We ran HSE06 on Zr2IrNi3 in R-3m and found that its computed band-gap energy is 0.00 eV.

When NbSi2 in Cmcm (biaxial ε_∥ = +2.4%, (001) plane) is calculated with GGA-PBEsol, the average DOS within approximately ±0.2 eV of the Fermi level is 0.434 states/eV per atom, the E(ε) − E(0) is 14.27 meV atom⁻¹ and the average of the two in-plane principal stresses (tension taken as positive) is 6.249 GPa.

We ran GGA-PBEsol on TaHfMo2P4 in Pmm2 (remark: without LO-TO splitting) and found that its highest-frequency Γ mode without LO–TO splitting is 427 cm^-1.

We ran r²SCAN on Ca2La4Sn2CN in I4/mmm and found that its volume per atom is 26.6 Å^3/atom.

When TaNbSi3C5 in P3m1 (at 6 gigapascals) is calculated with GGA-PBEsol, the ab-plane electron-phonon resistivity at 300 K is 109.9 μΩ cm, the ρ_c (phonon-limited, 300 K) is 415.4 μΩ cm, the λ is 0.978 and the electronic mean free path ℓ at 300 K is 1.848 nm.

We ran GGA-PBEsol on KLaO2 in R3m and found that its lowest zone-centre optic mode frequency (negative when imaginary) is 67.26 cm^-1, its average electronic part of the relative permittivity is 3.737, its isotropically averaged refractive index n(λ → ∞) is 1.933 and its birefringence n_∥ − n_⊥ relative to the optic axis is -0.198.

We ran rVV10 on Hf3S3Se2Te in P3m1 and found that its lowest zone-centre optic mode frequency (negative when imaginary) is 18.01 cm^-1.

When Cs2Mg3Zr2S8 in P-1 is calculated with r2SCAN+rVV10 (remark: doubtful), the electron effective mass is 2.79 m_0.

We ran r²SCAN on HfV3P2 in I4mm (+1.5% (110) biaxial strain, out-of-plane dimension fixed) and found that its average DOS within approximately ±0.2 eV of the Fermi level is 0.744 states/eV per atom, its E(ε) − E(0) is 9.560 meV atom⁻¹ and its average of the two in-plane principal stresses (tension taken as positive) is 7.000 GPa.

When La2ZnCd in Pmm2 is calculated with r2SCAN+rVV10, the average DOS within approximately ±0.2 eV of the Fermi level is 0.869 states/eV per atom and the Fermi-surface average of v_F is 3.141 10⁵ m/s.

We ran AM05 on ZrTaAg in P4/nmm and found that its average DOS within approximately ±0.2 eV of the Fermi level is 0.877 states/eV per atom.

We ran GGA-PBEsol on NaZnIrH6 in F-43m and found that its hole effective mass m_h* harmonically averaged over directions is 0.659 m_0.

When HgZnSeTe in P3m1 is calculated with Stillinger-Weber (force field) (remark: without LO-TO splitting), the highest-frequency Γ mode without LO–TO splitting is 308 cm^-1.

When Ti3Os in Immm is calculated with PET-OMat-S (machine-learned potential), the formation enthalpy is -0.42 eV atom⁻¹.

We ran HSE06 on RaCaSe2 in R-3m (same cell size and shape as RaPbSe2) and found that its computed band-gap energy is 2.90 eV.

When LiScAuTl in F-43m is calculated with TASK, the electron effective mass is 0.71 m_0.

We ran PET-MAD-S 1.6 (machine-learned potential) on PdSnSb2 in Cmmm and found that its B_0 is 67 GPa.

We ran GGA-PBEsol on PtCoO2 delafossite and found that its average DOS within approximately ±0.2 eV of the Fermi level is 0.166 states/eV per atom and its Fermi-surface average of v_F is 6.300 10⁵ m/s.

We ran r2SCAN+D3(BJ) on ZrVI6 in P-31m (at 4 gigapascals) (remark: not the ground state) and found that its computed band-gap energy is 0.44 eV.

When BaSr3Mg2As3P in Cm is calculated with GGA-PBEsol (remark: doubtful), the average electronic part of the relative permittivity is 8.962 and the isotropically averaged refractive index n(λ → ∞) is 2.994.

When WNi3Ga2 in P4/mmm is calculated with SevenNet-0 (machine-learned potential) (remark: doubtful: it relaxed to a cell whose proportions differ from the given one's by over 8%), the c11 is 181.6 GPa, the c12 is 186.3 GPa, the c13 is 175.2 GPa, the c33 is 197.1 GPa and the c44 is 91.84 GPa.

We ran r²SCAN on MgGeN2 in P3m1 (uniaxial strain ε = -1% along [0001]) and found that its unit-cell edge length a is 3.215 Å, its c lattice constant is 5.299 Å, its theoretical density is 4.375 g cm⁻³, its average nearest-neighbor distance ⟨d_NN⟩ is 1.871 Å, its d_min(N–first shell) is 1.755 Å and its longest N–X distance (X = first-shell neighbor) is 2.127 Å. Experiment gives unstrained MgGeN2 (Pna21) a density of 4.41 g/cm³ (X-ray density, X-ray powder diffraction).

We ran HSE03 on NbCo2Cu in Fm-3m (on the lattice of NbCo2Al) and found that its net magnetization is 0.92 μB/atom.

When CrFeIr2 in I-4m2 is calculated with PET-OMat-S (machine-learned potential), the formation enthalpy is -0.14 eV atom⁻¹.